{"compound": "BaTiO3", "space_group": "C2/m", "system": "(001) surface, 12.1 Å film", "method": "r²SCAN", "ionization energy [eV]": 6.32}
{"compound": "monoclinic TiMo3", "space_group": "No. 11", "method": "r²SCAN", "shortest distance between two atoms [Å]": 2.670}
{"compound": "Ca6NiRhCu2", "space_group": "Pm", "method": "PET-OMat-S (machine-learned potential)", "transverse speed of sound in a polycrystal [km/s]": 2.090, "elastic Debye temperature [K]": 237.3}
{"compound": "monoclinic Mg2BrI3", "space_group": "No. 6", "system": "neutral I vacancy (site 3 of 3), 24-atom cell, from the pure elements", "method": "SCAN+rVV10", "remark": "doubtful: it includes the strain energy of another functional's geometry", "formation energy [eV]": 3.71}
{"compound": "Hf2CSe", "space_group": "P63/mmc", "system": "(11-20) surface, 8.5 Å film", "method": "r²SCAN", "work function [eV]": 3.72}
{"compound": "tetragonal Y3Ru2Zn", "space_group": "No. 123", "method": "HISS", "density of states within about 0.2 eV of the Fermi level [states/eV per atom]": 0.540}
{"compound": "Fe5Si", "space_group": "P4/mmm", "system": "As substituting for Si, 1 in 4", "method": "r²SCAN", "density of states within about 0.4 eV of the Fermi level [states/eV per atom]": 0.715, "spin polarisation near the Fermi level [%]": -45.63, "net spin moment of the cell [μB]": 44.68, "largest spin moment on one atom [μB]": 2.672}
{"compound": "cubic Ge4TeSe3", "space_group": "No. 221", "method": "rev-vdW-DF2", "volume [Å³/atom]": 23.5}
{"compound": "rhombohedral Sr2AsCl", "space_group": "No. 166", "system": "(11-20) surface, 4.5 Å film", "method": "GGA-PBEsol", "electron affinity [eV]": 2.37}
{"compound": "tetragonal Ti2Nb2CN3", "space_group": "No. 123", "system": "(110) surface, 10.8 Å film", "method": "SOGGA", "density of states within about 0.2 eV of the Fermi level [states/eV per atom]": 0.410}
{"compound": "TaNb7N5", "space_group": "Amm2", "system": "neutral N vacancy (next to 6 Nb), 26-atom cell", "method": "optPBE-vdW", "density of states within about 0.4 eV of the Fermi level [states/eV per atom]": 0.630}
{"compound": "monoclinic Rh3Pt7", "space_group": "No. 12", "system": "(100) surface, 20.6 Å film", "method": "r²SCAN", "surface energy [J/m2]": 2.27}
{"compound": "Pt5Au", "space_group": "P4/mmm", "method": "GGA-PBEsol", "density of states within about 0.4 eV of the Fermi level [states/eV per atom]": 1.333}
{"compound": "trigonal MgPb2Se3", "space_group": "No. 164", "system": "neutral Pb antisite on the Se site (site 4 of 4), 48-atom cell", "method": "optB86b-vdW", "remark": "doubtful: the moment doesn't fit the electron count, so bands are partly filled on this k-mesh", "net spin moment of the cell [μB]": 1.747, "largest spin moment on one atom [μB]": 0.364}
{"compound": "tetragonal Cd2SnGeAs4", "space_group": "No. 121", "system": "(100) surface, 14.7 Å film", "method": "r2SCAN+D3(BJ)-ATM", "electron affinity [eV]": 4.90}
{"compound": "La4PdAg3", "space_group": "P4/mmm", "system": "(110) surface, 7.9 Å film", "method": "GGA-PBEsol", "calculated band gap [eV]": 0.00}
{"compound": "tetragonal Cs2VF4", "space_group": "No. 139", "system": "(001) surface, 14.6 Å film", "method": "r²SCAN", "remark": "not the ground state", "net magnetic moment [μB/atom]": 0.43}
{"compound": "monoclinic WP2", "space_group": "No. 12", "system": "S-on-P substitution (8-fold site), 1 in 24", "method": "r²SCAN", "lattice constant a [Å]": 8.474, "lattice constant b [Å]": 3.198, "lattice constant c [Å]": 7.478, "mean distance from the doped site to its 8 nearest neighbours [Å]": 2.665, "change in volume per atom [%]": 0.233}
{"compound": "YScSb", "space_group": "P4/nmm", "system": "(100) surface, 4.3 Å film", "method": "HSE", "density of states within about 0.2 eV of the Fermi level [states/eV per atom]": 0.959}
{"compound": "monoclinic Ta5TiC5Si", "space_group": "No. 8", "method": "PBEsol+DMFT", "largest lasting moment of a d shell in the paramagnet [μB]": 0.054, "largest instantaneous moment of a d shell [μB]": 1.523}
{"compound": "tetragonal Ru2Ni2Cu", "space_group": "No. 139", "method": "r²SCAN", "density of states within about 0.2 eV of the Fermi level [states/eV per atom]": 0.866}
{"compound": "tetragonal RuPtNi2Al4", "space_group": "No. 99", "method": "GGA-PBEsol", "volume [Å³/atom]": 12.8}
{"compound": "tetragonal Ba2AgIn3Sn4", "space_group": "No. 115", "system": "neutral Ag antisite on the In site (5-fold site), 30-atom cell, from the pure elements", "method": "MACE-MPA-0 (machine-learned potential)", "formation energy [eV]": -0.38}
{"compound": "HfB12", "space_group": "Fm-3m", "method": "GGA-PBEsol", "volume [Å³/atom]": 7.6}